DFT results

## α-cristobalite SiO2(101) with 4.9 F atoms per nm², etch step (*O)2SiF2 + F(g) → (*O)SiF3 + *O• (F• breaking the Si-O back bond, from the Si side; once the site has reacted with 1 HF), 1.63 nm² supercell
r²SCAN+rVV10 results
remark: this method missed its lab check on barriers; a barrierless path may exist; semilocal DFT tends to lower or remove radicals' barriers
activation energy E_a, referenced to the adsorbed state: 0.06 eV
reverse barrier: 0.56 eV
overall barrier (largest rise from any state to a later one): 0.06 eV

## ZrF4(100) in the β phase, ligand transfer F* + Al(C2H5)3 → C2H5* + AlF(C2H5)2, which hands C2H5 to a top Zr atom (originally bonded to 6 F), 1.54 nm² supercell
RPBE//r²SCAN+rVV10 results
remark: r2SCAN+rVV10 missed its lab check on barriers; a higher saddle may lie on the way; a lower path may exist
activation energy E_a, referenced to the adsorbed state: 0.25 eV
transition state energy with respect to the separated reactants: 1.05 eV
reverse barrier height referenced to the adsorbed products: 0.66 eV

## bare Ge(111), with adatoms and rest atoms (2×2), etch step COF2(g) → COF (on 1 Ge) + F (on 1 Ge) (COF2 breaking its C-F bond), cell area 1.66 nm²
r²SCAN+rVV10 results
remark: not checked against measurements; other bonds change too
barrier height referenced to an intermediate: 0.60 eV
TS energy relative to isolated reactants: -0.07 eV
reverse barrier: 1.50 eV
overall energy barrier (largest rise from any state to a later one): 0.60 eV

## bare (110) surface of GaAs, etch step (*As)2(*AsH)GaF → the surface without it + GaF(g) (GaF leaving; once the site has reacted with 1 HF), cell area 1.35 nm²
rev-vdW-DF2//r²SCAN+rVV10 results
remark: not checked against measurements; a spin crossing wasn't calculated; a structure isn't fully relaxed; it's only for a move to another site; the saddle may be that of another motion
energy barrier: 2.26 eV
reverse activation barrier with respect to the adsorbed final state: 1.05 eV

## amorphous Si3N4 with NH2 and NH surface densities of 4.3 and 4.3 nm⁻², etch step (*N)2(*NH)SiF + HF(g) + NH3(g) → (*N)2SiF2 + *NH2 + NH3(g) (HF breaking the Si-N back bond (to *NH), with NH3 as the proton's relay), central Si with r(Si–F) = 1.61 Å and r(Si–N) = 1.70, 1.78, 1.82 Å before reaction, scissile bond 1.70 Å, A_cell = 1.16 nm²
RPBE//r²SCAN+rVV10 results
remark: r2SCAN+rVV10 missed its lab check on barriers; a barrierless path may exist; a higher saddle may lie on the way; its edge-sharing tetrahedra may be unusually reactive; one patch of a glass that a learned potential made; one site of one small amorphous model; other bonds change too; the saddle covers only a later part of the step; the saddle may be that of another motion; the surface is metastable, as it has a lower form
forward barrier from the starting geometry of the path: 4.34 eV
TS energy relative to isolated reactants: 1.81 eV
maximum energy increase from any state to any later state along the reaction path, counting desorption: 4.34 eV

## hydroxylated MgO(111), with 13.1 bridging OH per nm², reaction O-H* + Si2Cl6 → O-Si(SiCl3)Cl2* + HCl (first ligand exchange; SiCl3 = trichlorosilyl), 0.91 nm² cell
RPBE//r²SCAN+rVV10 results
remark: r2SCAN+rVV10 missed its lab check on barriers
barrier height relative to the starting point of the path: 0.91 eV
TS energy relative to isolated reactants: 1.16 eV
E_a,rev from an intermediate: 1.13 eV
overall barrier height including desorption, max(E_j − E_i) over all states i and later states j: 1.16 eV

## hydroxylated hexagonal La2O3(0001), with 10.0 OH per nm², reaction OH* + phenol → OPh* + H2O (surface group's replacement), 1.20 nm² cell
r²SCAN+rVV10 results
remark: not checked against measurements; a barrierless path may exist; a higher saddle may lie on the way; the product isn't quite the equation's; the saddle covers only a later part of the step
energy barrier measured from an intermediate: 0.03 eV
E_TS relative to separated reactants: -1.21 eV
energetic span δE, max(E_j − E_i) with state j after state i, desorption included: 0.71 eV

## (0001) surface of α-Al2O3, hydroxylated with 15.3 bridging OH per nm², reaction O-H* + Nb(OEt)5 → O-Nb(OEt)4* + EtOH (first ligand exchange), cell area 1.37 nm²
HSE06-D3(BJ)//r²SCAN+rVV10 results
remark: r2SCAN+rVV10 missed its lab check on barriers
forward barrier from the adsorbed state: 0.57 eV
TS energy relative to isolated reactants: -1.51 eV
reverse activation barrier E_a,r with respect to the adsorbed products: 0.59 eV

## H-covered 3C-SiC(001)-2×1, reaction CH4(g) + H* → CH3* + H2(g) (exchange with a surface group; the two bonds swap partners) at a surface Si atom, 1.52 nm² cell
RPBE//r²SCAN+rVV10 results
remark: not checked against measurements
E_a (relative to the adsorbed state): 3.56 eV
E_TS relative to separated reactants: 3.63 eV
E_b,rev referenced to the adsorbed products: 3.00 eV
energetic span δE, max(E_j − E_i) with state j after state i, desorption included: 3.63 eV

## clean (0001) surface of Co, reaction SiH3* → SiH2* + H* (further dissociation; following SiH4 → SiH3* + H*; the grafted Si is bonded to three Co of the surface), 0.84 nm² supercell
RPBE//r²SCAN+rVV10 results
remark: not checked against measurements
activation barrier: 0.04 eV
reverse barrier: 0.13 eV

## fluorinated β-Ga2O3(010), θ(F) = 11.6 nm⁻², ligand transfer F* + TiCl4 → Cl* + TiFCl3, which hands Cl to a top Ga atom (originally bonded to 3 F and 2 O; already with 2 Cl in place of as many F), 1.37 nm² supercell
rev-vdW-DF2//r²SCAN+rVV10 results
remark: r2SCAN+rVV10 missed its lab check on barriers; no saddle was found; the ligand ends on another atom; the surface is metastable, as it has a lower form
activation energy E_a, referenced to the adsorbed state: 0.51 eV

## Si0.5Ge0.5(100)-2×1 with one H saturating the dangling bond of each dimer atom, etch step (*Ge)2(*SiH)Ge• + CHF3(g) → (*Ge)2(*SiH)GeF + CHF2(g) (the dangling bond taking F from CHF3), cell area 1.22 nm²
rev-vdW-DF2//r²SCAN+rVV10 results
remark: r2SCAN+rVV10 missed its lab check on barriers; one random arrangement of the alloy; semilocal DFT tends to lower or remove radicals' barriers
forward barrier from the adsorbed state: 1.23 eV
TS energy relative to isolated reactants: 1.04 eV
reverse activation barrier with respect to the adsorbed final state: 0.55 eV
maximum energy increase from any state to any later state along the reaction path, counting desorption: 1.23 eV

## hydroxylated rutile SnO2(110) at terminal and bridging OH coverages of 4.7 and 4.7 per nm², reaction O-ZnCl* + H2O → O-Zn(OH)* + HCl (co-reactant's ligand exchange; following O-H* + ZnCl2 → O-ZnCl* + HCl; the grafted Zn is bonded to one O and one OH of the surface), 1.29 nm² supercell
rev-vdW-DF2//r²SCAN+rVV10 results
remark: r2SCAN+rVV10 missed its lab check on barriers; a lower path may exist; no saddle was found; other bonds change too; sensitive to the slab's thickness
E_a (relative to the adsorbed state): 1.75 eV

## amorphous Si2N2O surface with 1.7 NH2/nm², 3.4 OH/nm² and 3.4 NH/nm², etch step (*N)(*O)2Si(NH2) + HF(g) + NH3(g) → (*O)2SiF(NH2) + *NH + NH3(g) (HF breaking the Si-N back bond, with NH3 as the proton's relay), 1.18 nm² slab cell, reaction at the Si with starting bonds of 1.63 and 1.64 Å to O and 1.71 and 1.72 Å to N, of which the 1.72 Å one is cleaved
r²SCAN+rVV10 results
remark: this method missed its lab check on barriers; a higher saddle may lie on the way; a proton is already shared or passed in the adsorbed state; its edge-sharing tetrahedra may be unusually reactive; one patch of a glass that a learned potential made; one site of one small amorphous model; other bonds change too; the surface is metastable, as it has a lower form
forward barrier from the adsorbed state: 1.29 eV

## clean ZnO(10-10) surface (wurtzite, B4), reaction AlMe2* → AlMe* + Me* (further dissociation; following AlMe3 → AlMe2* + Me*; the grafted Al is bonded to two O and one Zn of the surface), 1.34 nm² supercell
RPBE//r²SCAN+rVV10 results
remark: not checked against measurements
activation barrier: 0.19 eV
reverse barrier: 0.34 eV

## bare Pt(111), reaction MoF6 → MoF5* + F* (dissociative adsorption), 1.07 nm² cell
RPBE//r²SCAN+rVV10 results
remark: r2SCAN+rVV10 missed its lab check on barriers; a structure isn't fully relaxed; its electronic state is in doubt; no saddle was found
E_a (relative to the adsorbed state): 1.37 eV
overall energy barrier (largest rise from any state to a later one): 1.71 eV

## hydroxylated monoclinic HfO2 (001) with a bridging OH density of 7.6 nm⁻², reaction O-TaCl4* + H2O → O-TaCl3(OH)* + HCl (co-reactant's ligand exchange; following O-H* + TaCl5 → O-TaCl4* + HCl; the grafted Ta is bonded to two O of the surface), cell area 1.06 nm²
HSE06-D3(BJ)//r²SCAN+rVV10 results
remark: r2SCAN+rVV10 missed its lab check on barriers; a higher saddle may lie on the way; the barrier may be largely the molecule's release from another site
forward barrier from the adsorbed state: 1.17 eV
TS energy relative to isolated reactants: 0.03 eV
E_a,rev from an intermediate: 0.42 eV

## bare (111) surface of Cu2O, etch step Br2(g) → 2 Br (each on 1 Cu), with the surface's Cu-Cu formed, and Cu-Cu and Cu-Cu parted (Br2 breaking its Br-Br bond), cell area 1.24 nm²
r²SCAN+rVV10 results
remark: not checked against measurements; no saddle was found; the surface is metastable, as it has a lower form
forward barrier from the starting geometry of the path: 0.00 eV

## otherwise H-covered diamond(110), reaction C2H2(g) → C2H2* (addition to dangling bonds; one C atom bonds to each site) at two top atoms that face each other across a trough (bare C and bare C), 1.07 nm² cell
rev-vdW-DF2//r²SCAN+rVV10 results
remark: r2SCAN+rVV10 missed its lab check on barriers
E_a (relative to the adsorbed state): 0.47 eV
E_TS relative to separated reactants: 0.23 eV
reverse barrier: 4.94 eV
overall energy barrier (largest rise from any state to a later one): 0.47 eV

## clean Si0.5Ge0.5(001)-(2×1) surface, pseudomorphically strained to Si (−2.0% strain), reaction N (adatom) + Si (top layer) → N (top layer) + Si (adatom) (an adatom's exchange into the top layer), 2.36 nm² supercell
r²SCAN+rVV10 results
remark: not checked against measurements; a bare dimer is flat rather than buckled in some state; may be too high, as neighbouring dimers tilt alike at a saddle; one random arrangement of the alloy
energy barrier measured from an intermediate: 1.29 eV
E_a,rev (from an intermediate): 0.69 eV

## CdF2(111) surface, ligand transfer F* + TiCl4 → Cl* + TiFCl3, which hands Cl to a top Cd atom (originally bonded to 7 F), 1.50 nm² supercell
RPBE//r²SCAN+rVV10 results
remark: r2SCAN+rVV10 missed its lab check on barriers; a higher saddle may lie on the way
activation energy E_a, referenced to the adsorbed state: 0.42 eV
transition state energy with respect to the separated reactants: 0.56 eV
reverse barrier height referenced to the adsorbed products: 1.10 eV

## clean silicon (001) surface with the 2×1 reconstruction, reaction H2O(g) → OH* + H* (dissociative adsorption) at facing atoms of two dimer rows (bare Si and bare Si), cell area 2.36 nm²
r²SCAN+rVV10 results
remark: this method missed its lab check on barriers; a state with two lone dangling bonds may have a lower, spin-polarized form
forward barrier from the adsorbed state: 0.81 eV
TS energy relative to isolated reactants: -0.14 eV
reverse barrier: 2.42 eV

## clean anatase TiO2(101) surface, etch step F2(g) → F (on 1 O) + F (on 1 Ti) (F2 breaking its F-F bond), cell area 1.16 nm²
RPBE//r²SCAN+rVV10 results
remark: not checked against measurements
forward barrier from the adsorbed state: 0.08 eV
TS energy relative to isolated reactants: 0.19 eV
reverse barrier: 1.73 eV
overall energy barrier (largest rise from any state to a later one): 0.19 eV

## clean Si(001)-2×1, strained by −1.5% in its plane, reaction S (adatom) + Si (top layer) → S (top layer) + Si (adatom) (an adatom's exchange into the top layer), 2.29 nm² cell
rev-vdW-DF2//r²SCAN+rVV10 results
remark: not checked against measurements; a bare dimer is flat rather than buckled in some state
forward barrier, highest climb from a minimum to a saddle point: 1.66 eV
reverse activation energy, taken as the largest rise from a minimum to a saddle point: 0.99 eV

## borophosphosilicate glass (Si28B6P4O75, B:P:Si = 3:2:14), reaction Si-O + H2S → Si-SH + H-O of one molecule with one Si-O bond, scissile bond 1.66 Å, one site picked for a low-lying TS, Si reaction center bound to 4 O, departing O bound to 1 P and 1 Si at 123° from the scissile bond
r²SCAN+rVV10 results
remark: barely checked against measurements; the glass is a bond-switching model; other bonds change too; probably about 0.2 eV too low, to judge by coupled cluster on molecules
E_a (from the molecule's lowest state next to the bond): 1.20 eV

## amorphous GeSe2, reaction Ge-Se + H2S → Ge-SH + H-Se of one molecule with one Ge-Se bond, at the bond with the lowest transition state found
PBE0-D3(BJ) on r²SCAN+rVV10 geometries results
remark: barely checked against measurements; a learned potential made the glass; probably about 0.2 eV too low, to judge by coupled cluster on molecules; the attacked bond doesn't fully break
E_a (from the molecule's lowest state next to the bond): 0.64 eV

## monolayer MoS2 with one in 16 top-layer S atoms missing, etch step CH3Cl(g) → CH3 (near the surface, with no covalent bond to it) + Cl (on 3 Mo) (CH3Cl breaking its C-Cl bond), cell area 1.40 nm²
RPBE//r²SCAN+rVV10 results
remark: not checked against measurements
forward barrier from the adsorbed state: 1.36 eV
TS energy relative to isolated reactants: 1.51 eV
reverse barrier: 0.08 eV
overall energy barrier (largest rise from any state to a later one): 1.51 eV

## glassy Al3O3N, reaction Al-N + NH3 → Al-NH2 + H-N of one molecule with one Al-N bond, Al–N 1.92 Å, one bond taken as typical, target Al linked to 2 O and 2 N, outgoing N linked to 4 Al at 100°/101°/113° to the bond
r²SCAN+rVV10 results
remark: barely checked against measurements; a learned potential made the glass; other bonds change too; probably about 0.2 eV too low, to judge by coupled cluster on molecules; the search is unsure in glasses with a metal; includes the molecule's move from another atom, where it may react more easily
E_a (from the molecule's lowest state next to the bond): 1.95 eV

## clean (110) surface of Cu, reaction AlMe3 → AlMe2* + Me* (dissociative adsorption), 1.08 nm² supercell
RPBE//r²SCAN+rVV10 results
remark: r2SCAN+rVV10 missed its lab check on barriers
E_a (relative to the adsorbed state): 0.08 eV
E_TS relative to separated reactants: 0.09 eV
reverse barrier: 0.08 eV

## amorphous HfF4, ligand transfer F* + BBr3 → Br* + BFBr2, which hands Br to a top Hf atom (originally bonded to 6 F), 1.39 nm² cell
rev-vdW-DF2//r²SCAN+rVV10 results
remark: r2SCAN+rVV10 missed its lab check on barriers; one site of one small amorphous model
barrier height measured from the initial state of the reaction path: 0.04 eV
transition state energy with respect to the separated reactants: -0.21 eV
reverse barrier height referenced to the adsorbed products: 0.30 eV

## GaN(10-10) surface with every top-layer Ga capped by one NH2 and every top-layer N capped by one H, reaction NH2* + aniline → NHPh* + NH3 (surface group's replacement), 0.99 nm² supercell
RPBE//r²SCAN+rVV10 results
remark: not checked against measurements
forward barrier, highest climb from a minimum to a saddle point: 2.08 eV
reverse activation energy, taken as the largest rise from a minimum to a saddle point: 1.82 eV

## otherwise clean InN(11-20), reaction H2(g) + C2H5* → H* + C2H6(g) (exchange with a surface group; the molecule's H atom bonds to the surface group's C atom, and the rest of the molecule stays on the surface) at a surface In atom, a neighbouring N bears H, 1.40 nm² cell
RPBE//r²SCAN+rVV10 results
remark: not checked against measurements
E_a (relative to the adsorbed state): 1.45 eV
E_TS relative to separated reactants: 1.52 eV
E_b,rev referenced to the adsorbed products: 1.78 eV
energetic span δE, max(E_j − E_i) with state j after state i, desorption included: 1.52 eV